Within GGA-PBEsol, CsSrBi (P4/nmm, no. 129) (remark: doubtful) is found to have a hole mass (harmonic mean over directions) of 0.913 m_e.
AsSeCl (P3m1, no. 156) was studied in MACE-MPA-0+D3(BJ) (machine-learned potential), where its shear modulus (Hill average) equals 7.99 GPa, its Young's modulus (Hill average) equals 20.84 GPa, its elastic constant C11 equals 55.28 GPa, its elastic constant C12 equals 23.69 GPa, its elastic constant C13 equals 2.98 GPa and its elastic constant C33 equals 19.36 GPa.
Within r²SCAN, a (100)-oriented film of SrCa$_2$Zn$_2$ (≈9-Å-thick layer with the outermost Ca substituted by Ba, indices in the ordered crystal's lattice basis) (remark: doubtful) is found to have a density of states within about 0.2 eV of the Fermi level of 0.862 states/eV per atom.
A nanosheet of ZrPtSSe$_3$ (Pm, no. 6) (1 ML) was studied in rVV10, where its cleavage energy equals 0.5 J/m².
Within HSE06, a neutral Ca vacancy (site 2 of 2) in SrCa2LaIr (P4/mmm) (30-atom cell) is found to have a density of states within about 0.4 eV of the Fermi level of 0.638 states/eV per atom.
Within optB88-vdW, SnPt$_3$S$_4$Se$_4$ (Cm, no. 8) (remark: doubtful: it includes the strain energy of another functional's geometry) is found to have a formation energy of -0.4 eV per atom.
Within r²SCAN, Ru substituting for Ag (site 2 of 2) in Ag2ZnSiO4 (Pc) (25% Ru) is found to have a lattice constant a of 5.370 Å, a lattice constant b of 5.870 Å, a lattice constant c of 7.999 Å, a mean distance from the doped site to its 4 nearest neighbours of 2.201 Å and a change in volume per atom of -2.252 %.
Within GGA-PBEsol, the (10-10) surface of Pt3GeBi5 (P31m) (5.7 Å film) (remark: doubtful) is found to have a density of states within about 0.2 eV of the Fermi level of 0.646 states/eV per atom.
The neutral point defect Li$_{i}$ in ordered ScP$_{0.5}$As$_{0.5}$ (P4/mmm, no. 123) (32-atom supercell) was studied in GGA-PBEsol, where its density of states within about 0.4 eV of the Fermi level equals 0.168 states/eV per atom.
The (11$\bar{2}$0) facet of RbMgSbBr$_6$ (P312, no. 149) (film thickness 14.1 Å) was studied in PBEsol+D3 (remark: doubtful: it includes the strain energy of another functional's geometry), where its surface energy equals 0.3 J/m².
The point defect As$_{Se}$ in HfZr$_2$S$_4$Se$_2$ (P$\bar{3}$m1, no. 164) (1 out of 8) was studied in r²SCAN+D3(BJ), where its lattice constant a equals 3.687 Å, its lattice constant c equals 17.82 Å, its mean distance from the doped site to its 3 nearest neighbours equals 2.709 Å and its change in volume per atom equals -0.923 %.
Within HSE12s, InGa3Se3S (R3m) is found to have a computed widest gap near the Fermi level of 1.741 eV and a computed gap between filled and empty levels of 1.741 eV.
The (10$\bar{1}$0) facet of Zr$_2$NiP$_2$ (P6$_3$/mmc, no. 194) (film thickness 9.7 Å) was studied in r²SCAN, where its work function equals 3.7 eV.
The (010) surface of YbF3 (Pnma) (13.5 Å film) was studied in GGA-PBEsol, where its surface energy equals 0.5 J/m².
CdPbAsSb (Cc, no. 9) was studied in HSE06 (remark: doubtful: it includes the strain energy of another functional's geometry), where its formation energy equals 0.0 eV per atom.
Co$_2$Pd$_3$Ni (P3m1, no. 156) was studied in r²SCAN, where its lattice constant a equals 2.654 Å, its lattice constant c equals 12.79 Å, its density equals 10.55 g/cm³, its mean distance to the nearest neighbour equals 2.528 Å and its shortest distance between two atoms equals 2.419 Å.
The neutral point defect Mg$_{Zr}$ (site 2 of 2) in MgZr$_3$ (Pmmn, no. 59) (32-atom supercell) was studied in r²SCAN-L, where its density of states within about 0.4 eV of the Fermi level equals 1.103 states/eV per atom.
Within r²SCAN+D3(BJ)-ATM, the neutral point defect V$_{S}$ in ordered ZrS$_{0.4}$Se$_{1.6}$ (C2/m, no. 12) (30-atom supercell) is found to have a computed widest gap near the Fermi level of 0.934 eV and a computed gap between filled and empty levels of 0.000 eV.
The point defect N$_{O}$ (3-fold site) in weberite-type Na$_2$Te$_2$O$_7$ (1 out of 28) was studied in r²SCAN+D3(BJ)-ATM, where its computed widest gap near the Fermi level equals 1.648 eV and its computed gap between filled and empty levels equals 1.648 eV.
The point defect Al$_{Zn}$ (site 3 of 3) in ordered Hg$_{0.4}$Zn$_{0.6}$S (Cm, no. 8) (1 out of 9) was studied in rev-vdW-DF2, where its computed widest gap near the Fermi level equals 0.644 eV and its computed gap between filled and empty levels equals 0.000 eV.
Within r²SCAN+SOC, P substituting for Sb (site 1 of 6) in In4GaAlSb6 (Pmm2) (1 in 12) (remark: doubtful) is found to have a density of states within about 0.4 eV of the Fermi level of 0.350 states/eV per atom.
YLuNb$_2$O$_8$ (P2, no. 3) was studied in B1WC, where its computed widest gap near the Fermi level equals 4.849 eV and its computed gap between filled and empty levels equals 4.849 eV.
The (010) facet of Sr$_2$LuNbO$_6$ (P2$_1$/c, no. 14) (film thickness 8.7 Å) was studied in r²SCAN, where its electron affinity equals 2.5 eV.
Pb substituting for Sb in Sc4CuC2Sb (P-6m2) (1 in 4) was studied in GGA-PBEsol (remark: doubtful: this method may have relaxed the cell to another structure than the given one), where its density of states within about 0.4 eV of the Fermi level equals 0.475 states/eV per atom.
A nanosheet of MoSSe (Pnnm, no. 58) (3-layer) was studied in LDA, where its ionization potential equals 5.4 eV.
The point defect Se$_{P}$ in SrPd$_3$P (Pm, no. 6) (1 out of 6) was studied in r²SCAN+rVV10, where its density of states within about 0.4 eV of the Fermi level equals 0.316 states/eV per atom.
The (100) surface of NbRhNi2 (Pmmn) (8.5 Å film) was studied in GGA-PBEsol, where its work function equals 5.1 eV.
The neutral point defect V$_{N}$ in MgBe$_2$N$_2$ (P$\bar{3}$m1, no. 164) (45-atom supercell) was studied in HISS, where its computed widest gap near the Fermi level equals 3.049 eV, its computed gap between filled and empty levels equals 1.353 eV, its net spin moment of the cell equals 1 μB and its largest spin moment on one atom equals 0.078 μB.
Within HSE06, the (100) surface of Sc5CO5 (C2/m) (4.7 Å film) is found to have a computed band gap of 0.0 eV.
The (100) facet of TlInSe (C2/m, no. 12) (film thickness 10.8 Å) was studied in HSE06, where its ionization potential equals 3.7 eV.
Within GGA-PBEsol, the point defect W$_{Ta}$ in Ta$_4$V$_3$Rh (P4/mmm, no. 123) (1 out of 16) is found to have a density of states within about 0.4 eV of the Fermi level of 1.031 states/eV per atom.
ordered Ba$_{0.5}$Sr$_{1.5}$InGaO$_5$ (P1, no. 1) was studied in GGA-PBEsol, where its volume equals 15 Å³ per atom.